compound  space group  method  remark  net magnetization [Bohr magnetons per atom]
Ta2SnN  P-3m1  r2SCAN meta-GGA  -  0.0
Lu5Sc5Ir8Si20  Amm2  r2SCAN meta-GGA  -  0.0
PaVO5  P21/c, No. 14  r2SCAN meta-GGA  -  0.0
Li18CaMg2Hf6Zr6N24  C2/m  r2SCAN meta-GGA  -  0.0
Ag2MgO4  I41/amd  r2SCAN meta-GGA  -  0.0
AgCuAl2Se4  I-42m, No. 121  r2SCAN meta-GGA  -  0.0
Cs2Y2Ti3O10  P21/c, No. 14  r²SCAN+U+rVV10  -  0.0
BeInAl2AsTeSe3  P1  r2SCAN meta-GGA  -  0.0
Li3Zr12O8N8  R-3m  r2SCAN meta-GGA  -  0.0
CrGeSbO6  P42nm, No. 102  r²SCAN+U  -  0.0
Cs5Y9CuAs3Se12  P321, No. 150  r²SCAN+rVV10  -  0.0
La2CrRuO6  P21/c, No. 14  r2SCAN meta-GGA  -  0.2
Ba11PbBi8Te4O36  P1, No. 1  r2SCAN meta-GGA  -  0.0
MnRhTe4  P2/m, No. 10  r2SCAN meta-GGA  the magnetic order is undecided  0.6
Cu3AsTe4  Pmn21, No. 31  r2SCAN meta-GGA  -  0.0
Ag8Sb6O19  I23  r2SCAN meta-GGA  -  0.0
Li2SrGeTe4  I-42m  r²SCAN+rVV10  -  0.0
Tl2MgO4  Fd-3m  r2SCAN meta-GGA  -  0.0
HgF2·H2O  Pnma, No. 62  r²SCAN+rVV10  -  0.0
CaAl2O4  P21/m, No. 11  r2SCAN meta-GGA  -  0.0
BaEr2Se4  Pnma, No. 62  r²SCAN+rVV10  4f moments left out  0.0
CoFe7Mo12O48  P1, No. 1  r²SCAN+U  the magnetic order is undecided  0.1
WCo2Ir  Cmcm, No. 63  r2SCAN meta-GGA  -  0.0
Sr2CO4  Pnma, No. 62  r2SCAN meta-GGA  -  0.0